crystal  space group  system  theory  remark  result
AuAl2  Fm-3m, #225  Co incorporated on the Al sublattice (Co_Al)  r²SCAN  -  Co Bader charge 0.31 e; Co site moment, m(Co) 1.97 μB; defect relaxation volume -1.1 Å^3; nearest Co–Au separation 2.64 Å; nearest Co–Al separation 2.88 Å
bare CoSi2(111), ending in a Si-Co-Si trilayer  -  surface Co atom (bonded to H and 7 Si, and to C of the adsorbate; 0.4 Å below the adsorbate-free surface's top heavy atom) beside intact adsorbed NiCp2, coverage 0.91 per nm²  r2SCAN on r2SCAN+rVV10 geometries  partly dissociated, with a bond stretched by over 18%  ground-state QTAIM charge of Co -0.78 e; QTAIM charge of Co in the presence of the core hole, including the hole's charge -0.54 e
interstitial Co in amorphous Y2O3  -  charge +3 e, most stable site in each amorphous cell, cell-averaged  r²SCAN  a learned potential made the glass  net Bader charge of Co 1.44 e; M_tot 3 μB
an extra Co atom in amorphous TiSi2O6  -  charge +2, mean over cells  r²SCAN  a learned potential made the glass  Bader atomic charge of Co at the migration starting point 1.39 e; total magnetic moment in the initial state of migration 3 μB; shortest interatomic distance to Co in the initial state of migration 1.90 Å; distortion energy of the amorphous matrix in the initial state of migration 2.62 eV
bare Co(0001)  -  surface Co atom (bonded to 9 Co, and to Cl of the adsorbate; level with the adsorbate-free surface's top heavy atom; one of 8 alike) beside reacted WCl6 (split into Cl4W (on Co) and 2 × Cl (on Co)), coverage 1.19 per nm²  r2SCAN on r2SCAN+rVV10 geometries  other products may be lower  ground-state QTAIM charge of Co 0.14 e; QTAIM charge of Co in the presence of the core hole, including the hole's charge 0.01 e; local spin moment m_s(Co) in the ground state 1.92 μB; site-resolved Co spin moment after core-hole creation 0.55 μB; highest minus lowest initial-state Co 2p3/2 core-level shift (CLS) among like atoms 0.07 eV
IrAl  Pm-3m, #221  Co incorporated on the Al sublattice (Co_Al)  r²SCAN  -  Co Bader charge 0.53 e; Co site moment, m(Co) 2.04 μB; defect relaxation volume -1.2 Å^3; nearest Co–Ir separation 2.62 Å; nearest Co–Al separation 2.96 Å
W2N  I41/amd  Co migration by the interstitial mechanism  r²SCAN  -  q_Bader(Co) at the transition state -0.15 e; μ(Co) at the transition state 0 μB; saddle-point relaxation volume 17.2 Å^3; closest Co-N contact in the saddle-point configuration 2.01 Å; closest Co-W contact in the saddle-point configuration 2.14 Å
Mo3Si  Pm-3n  Co on Si's site  r²SCAN  -  Co Bader charge -0.39 e; Co site moment, m(Co) 1.62 μB; defect relaxation volume -0.1 Å^3; nearest Co–Mo separation 2.72 Å
interstitial Co in amorphous Al3O3N  -  defect charge +1, ensemble average over cells  r²SCAN  a learned potential made the glass  Bader charge on the cobalt (Co) atom at the migration transition state 0.56 e; N↑ − N↓ at the saddle point of migration 2 μB; nearest-neighbor distance of Co at the transition state of migration 1.85 Å; host strain energy at the saddle point of the hop 2.31 eV
NbSi2  P6222, #180  Co diffusion via vacancies, on the Si sublattice, in a pair with one Si vacancy  r²SCAN  -  Q_Bader(Co), lowest-energy state -0.11 e; Co magnetic moment in the lowest-energy configuration 1.48 μB; relaxation volume Ω_rel of the lowest-energy state -2.2 Å^3; closest Co-Si contact in the lowest-energy structure 2.49 Å; closest Co-Nb contact in the lowest-energy structure 2.53 Å